Simulation summary

| compound | space group | case | method | remark | result |
|---|---|---|---|---|---|
| bare (101̄0) facet of GaN | - | band of the symmetric N-C stretch of CH3 bonded to N (4 modes per cell) at the reacting site after the step Hf(NMe2)4 → Hf(NMe2)3* + NMe2*, lateral cell size 1.0 nm² | rev-vdW-DF2 | the product may have lower forms | harmonic vibrational frequency (intensity-weighted average) 906 cm⁻¹ |
| OH-terminated α-cristobalite SiO₂(101) with 4.9 single Si-OH groups per nm² | - | band of the Si-O stretch of OH bonded to Si (2 modes per cell) at the reacting site after the step O-HfBr3* + NH3 → O-HfBr2(NH2)* + HBr (earlier: HfBr4 binds at O-H and loses Br as HBr), lateral cell size 1.6 nm² | HSE06-D3(BJ) | such values missed their lab check in r2SCAN+rVV10; the product may have lower forms | harmonic vibrational frequency (intensity-weighted average) 983 cm⁻¹ |
| zinc-blende InP | F-43m | Cd on In's site next to N on P's site, charge -1, C3v symmetry, local vibrational mode: the 2nd highest of 2 | RPBE at r²SCAN's lattice | - | vibrational wavenumber in the harmonic approximation using a cell with 64 sites and a single k point 383 cm⁻¹ |
| amorphous InGaZnO₄ with 6.9 OH/nm² | - | band of the Hf-O stretch of O bonded to Hf and two Zn (mixed with the symmetric Zn-O stretch of O bonded to Hf and two Zn; one mode per cell) at the reacting site after the step O-H* + O-HfCl3* → (O)2HfCl2* + HCl (earlier: HfCl4 binds at O-H and loses Cl as HCl), lateral cell size 1.2 nm² | r²SCAN+rVV10 | such values missed their lab check in r2SCAN+rVV10; one small patch, and a learned potential made the glass; the product may have lower forms | harmonic vibrational frequency 706 cm⁻¹; harmonic frequency of the deuterated isotopologue (D replacing H) 709 cm⁻¹ |
| otherwise H-covered Si(001)-2×1 | - | band of the Si-B stretch of BH2 bonded to Ge and Si (one mode per cell) at the reacting site after the step BH3(g) → BH2* + H* (at the two atoms of one dimer (bare Si and bare Ge)), 2.4 nm² cell | r²SCAN+rVV10 | other bonds also changed, which the equation doesn't show; the product may have lower forms | harmonic vibrational frequency 487 cm⁻¹; harmonic frequency of the deuterated isotopologue (D replacing H) 463 cm⁻¹ |
| bare Ir(111) surface | - | band of the bend of CH bonded to two C and Ru (mixed with the C-C stretch of CH bonded to two C and Ru; the highest in wavenumber of 5 such; one mode per cell) at the reacting site after the step Ru(EtCp)2 → C14H17Ru* + H* (Ru(EtCp)2 dissociates at a C-H bond of an ethyl's CH3), lateral cell size 1.0 nm² | PBEsol | such values missed their lab check in r2SCAN+rVV10; the product may have lower forms | harmonic vibrational frequency 1382 cm⁻¹ |
| monoclinic zirconium(IV) oxide | P2₁/c, no. 14 | Y incorporated on the Zr sublattice complexed with N incorporated on the O sublattice, charge +3, at a 3-fold site of O, C1 symmetry, local vibrational mode: the highest of 2 | RPBE at r²SCAN's lattice | its lab check passed, but had no case like this | harmonic frequency 1089 cm⁻¹ |
| Mo(110)-(2×1)-O with O in threefold hollows at half-monolayer coverage | - | band of the Mo-O stretch of OH bonded to three Mo (one mode per cell) at the reacting site after the step H2O → OH* + H* (H2O dissociates at a bond to H), lateral cell size 1.1 nm² | rev-vdW-DF2 | such values missed their lab check in r2SCAN+rVV10; the product may have lower forms | harmonic vibrational frequency 335 cm⁻¹ |
| β-Si3N4(0001) with 6.0 OH and 6.0 NH per nm² | - | band of the rock of CH3 bonded to Si (mixed with the torsion of OH bonded to Si; the 3rd highest in wavenumber of 3 such; 3 modes per cell) at the reacting site after the step O-H* + SiMe3(NMe2) → O-SiMe3* + HNMe2, 1.5 nm² cell | r²SCAN+rVV10 | such values missed their lab check in r2SCAN+rVV10; the product may have lower forms; less sure, as it couples to atoms that were held | harmonic vibrational frequency (intensity-weighted average) 674 cm⁻¹; harmonic frequency of the deuterated isotopologue (D replacing H) 510 cm⁻¹ |
| bare Rh(111) | - | band of the antisymmetric Rh-N stretch of N bonded to two C and two Rh (mixed with the skeletal bend at N bonded to two C and two Rh; one mode per cell) at the reacting site after the step SiMe3(NMe2) → SiMe3* + NMe2*, 1.0 nm² cell | rev-vdW-DF2 | such values missed their lab check in r2SCAN+rVV10; the product may have lower forms | harmonic vibrational frequency 409 cm⁻¹ |
| hydroxylated (001) surface of monoclinic HfO₂ with 7.6 bridging OH groups per nm² | - | band of the bend of OH bonded to two Hf (the 2nd highest in wavenumber of 3 such; 3 modes per cell) at the reacting site before the step O-H* + MoO2Cl2 → O-MoO2Cl* + HCl, lateral cell size 1.1 nm² | r²SCAN+rVV10 | such values missed their lab check in r2SCAN+rVV10 | harmonic vibrational frequency (intensity-weighted average) 721 cm⁻¹; harmonic frequency of the deuterated isotopologue (D replacing H) 550 cm⁻¹ |
| Ge(001)-2×1 with adsorbed H on all spectator sites | - | band of the symmetric B-H stretch of BH2 bonded to two Ge (one mode per cell) at the reacting site after the step B2H6(g) → BH3* + BH3(g) (at the two atoms of one dimer (bare Ge and bare Ge)), lateral cell size 2.6 nm² | rev-vdW-DF2 | the product may have lower forms | harmonic vibrational frequency 2464 cm⁻¹ |
| cubic yttrium sesquioxide | - | H in an interstitial position complexed with Ca incorporated on the Y sublattice, charge 0, C1 symmetry, local vibrational mode: the 3rd highest of 3, a bend or wag of H across its bond to O | PBEsol at r²SCAN's lattice | - | harmonic frequency 773 cm⁻¹ |
| C | Fd-3m | Al on C's site next to interstitial C, charge -2, Cs symmetry, local vibrational mode: the highest of 5 found about its light atoms, mainly a stretch of C-C | RPBE at r²SCAN's lattice | the defect has a further local mode, which wasn't calculated | harmonic frequency 1825 cm⁻¹ |
| bare Ru(0001) surface | - | band of the symmetric W-F stretch of F bonded to Ru and W (one mode per cell) at the reacting site after the step WF6 → WF5* + F*, lateral cell size 1.0 nm² | PBEsol | such values missed their lab check in r2SCAN+rVV10; the product may have lower forms | harmonic vibrational frequency 523 cm⁻¹ |
| 2H-WSe2 | P63/mmc | P on Se's site next to Re on W's site, 2H polytype, at the measured lattice, charge 0, Cs symmetry, local vibrational mode: the highest of 3 | HSE06 | - | harmonic frequency 394 cm⁻¹ |